Simulation summary

At the r2SCAN meta-GGA level, MgS$_{4}$Y$_{2}$ (#62) shows a shear modulus μ of 28.0 GPa, an E of 73.7 GPa, a Poisson's ratio σ of 0.32, a calculated density of 3.17 g/cm³, a bulk modulus of 65.9 GPa and a universal anisotropy index A^U of 0.08. Experimentally, it has a density of 3.62 g/cm³ (α, Yb3S4 type, low-temperature modification, direct density measurement).

According to r2SCAN meta-GGA, AgAu$_{4}$Zn$_{5}$ (#123) (remark: metallic, and in good metals electrons carry most of the heat) has a Pugh ratio (K/G) of 5.78, a speed of sound (longitudinal) of 3.50 km s⁻¹, a transverse sound velocity of 1.31 km s⁻¹, a Debye velocity of 1.49 km s⁻¹, a T$_{Debye}$ of 177 K and a minimum lattice contribution to the thermal conductivity of 0.55 W/mK.

According to r2SCAN+U, Bi$_{5}$FeO$_{15}$Ti$_{3}$ (#4) has an electron mass parallel to the b-axis of 5.8 m₀ and an electron effective mass along a of 27 m₀.

At the r2SCAN meta-GGA level, Rh2Cd5 (Pbam) shows a shear modulus μ of 35.0 GPa, an E of 94.5 GPa, a Poisson's ratio σ of 0.35, a calculated density of 9.65 g/cm³, a bulk modulus of 104 GPa and a universal anisotropy index A^U of 0.21.

At the r2SCAN meta-GGA level, Al$_{4}$Au$_{3}$RhY$_{2}$ (#115) shows an EFG tensor eigenvalue V$_{zz}$ for Y of 3.32 ×10²¹ V/m², an asymmetry parameter of the electric field gradient at Y of 0.39, an EFG tensor eigenvalue V$_{zz}$ for Rh of -4.50 ×10²¹ V/m² and an asymmetry parameter of the electric field gradient at Rh of 0.00.

At the r2SCAN meta-GGA level, Ni$_{2}$Sb$_{2}$Tb (#129) shows a cell volume per atom of 19.2 Å³/atom.

At the r2SCAN meta-GGA level, Hf$_{5}$Y (#189) shows a shear modulus μ of 55.0 GPa, an E of 138 GPa, a Poisson's ratio σ of 0.25, a calculated density of 11.5 g/cm³, a bulk modulus of 92.8 GPa and a universal anisotropy index A^U of 0.00.

At the r2SCAN meta-GGA level, CGaMn$_{3}$ (#221) shows an occupation n_2p per C atom of 3.6 and a normalized first moment of the occupied C 2p projected density of states about E$_{F}$ of -4.86 eV.

According to r2SCAN meta-GGA, indium orthophosphate (#62) has an elastic stiffness C44 of 59.6 GPa, an elastic stiffness C55 of 50.3 GPa and an elastic stiffness C66 of 65.4 GPa.

At the r2SCAN meta-GGA level, N$_{5}$OZr$_{6}$ (#12) shows a ħω_p (intraband, unscreened) of 6.24 eV, a lowest bare plasma energy over all polarisations of 5.62 eV, a lowest volume plasmon energy E$_{p}$ of 3.72 eV, a transparency bandwidth above the plasmon resonance of 0.00 eV, a −Re(ε)/Im(ε) at a wavelength of 633 nm of 3.1 and a solar absorptance of an opaque sample of 16 %.

According to r2SCAN+rVV10, C$_{11}$H$_{14}$ClN$_{3}$O$_{3}$S (#2) has a ΔH$_{f}$ of -0.28 eV atom⁻¹.

At the r2SCAN meta-GGA level, ordered Mg$_{2.5}$Zn$_{0.5}$In$_{4}$ (#82) shows a nearest-neighbour bond length d(Zn–In) of 2.82 Å, a nearest-neighbour bond length d(Mg–In) of 2.96 Å and an In–In nearest-neighbor distance of 3.01 Å.

At the r2SCAN meta-GGA level, AlLiNiTi (#216) shows an occupation n_3d per Ti atom of 3.0, an occupied Ti 3d band center relative to the valence band maximum of -1.33 eV, an occupation n_3d per Ni atom of 8.8, an occupied Ni 3d band center relative to the valence band maximum of -2.06 eV, an occupation n_3p per Al atom of 2.9 and an occupied Al 3p band center relative to the valence band maximum of -2.09 eV.

According to r2SCAN meta-GGA, C$_{4}$LaY (#12) has an EFG tensor eigenvalue V$_{zz}$ for La of -16.9 ×10²¹ V/m², an asymmetry parameter of the electric field gradient at La of 0.37, an unsigned quadrupole coupling constant (QCC) of La of 84.1 MHz, a highest nuclear quadrupole resonance frequency of lanthanum of 17.8 MHz, an EFG tensor eigenvalue V$_{zz}$ for Y of -13.1 ×10²¹ V/m² and an asymmetry parameter of the electric field gradient at Y of 0.12.

According to r2SCAN meta-GGA, Ca$_{6}$Ga$_{2}$In (#71) has a cell volume per atom of 31.4 Å³/atom.

According to r2SCAN+rVV10, Bi$_{2}$SbSe$_{4}$ (#12) has a (ρλ)_max (worst transport axis) of 119 ×10⁻¹⁶ Ω m².

According to r2SCAN meta-GGA, Si$_{3}$Sr$_{2}$Zn$_{6}$ (#189) has a plasma energy ħω_p of 2.99 eV, a Fermi velocity v$_{F}$ (rms) of 5.84 ×10⁵ m/s, a λ × ρ$_{0}$ of 33.4 ×10⁻¹⁶ Ω m², a smallest principal plasma frequency of 2.10 eV, a largest principal value of ω$_{p}$ of 4.25 eV and a product of bulk resistivity and mean free path (ρ$_{0λ}$) along the optimal axis of 16.9 ×10⁻¹⁶ Ω m².

According to r2SCAN meta-GGA, In$_{3}$La (#139) has an EFG tensor eigenvalue V$_{zz}$ for La of 2.52 ×10²¹ V/m², an asymmetry parameter of the electric field gradient at La of 0.00, an unsigned quadrupole coupling constant (QCC) of La of 12.5 MHz and a highest nuclear quadrupole resonance frequency of lanthanum of 2.68 MHz.

According to r2SCAN+rVV10, PtS$_{6}$Ta$_{2}$ (#12) has an elastic stiffness C11 of 43.3 GPa, an elastic stiffness C12 of 12.4 GPa, an elastic stiffness C13 of 20.4 GPa, an elastic stiffness C22 of 207 GPa, an elastic stiffness C23 of 34.4 GPa and an elastic stiffness C33 of 196 GPa.

At the r2SCAN+rVV10 level, GeSe$_{2}$Zn (#156) shows an unsigned quadrupole coupling constant (QCC) of Ge of 12.5 MHz and a highest nuclear quadrupole resonance frequency of germanium of 2.08 MHz.

According to r2SCAN meta-GGA, Ba3Pb2(BO3)3Cl (C2221) has an average Bader volume of Ba of 24.3 Å³, an average Bader volume of Pb of 22.8 Å³, an average Bader volume of B of 1.7 Å³, an average Bader volume of O of 16.1 Å³ and an average Bader volume of Cl of 31.9 Å³.

According to r2SCAN meta-GGA, BaIr$_{2}$ (#191) has a Re(ε) at 633 nm of 9.5 and an imaginary part of the dielectric constant at a wavelength of 633 nm of 16.

According to HSE06 hybrid DFT, Br$_{2}$Cs$_{2}$F$_{4}$Te (#139) has a theoretical E$_{gap}$ of 3.23 eV.

According to r2SCAN meta-GGA, Y2Pt4AgGa3 (P-4m2) has a ΔH$_{f}$ of -0.93 eV atom⁻¹.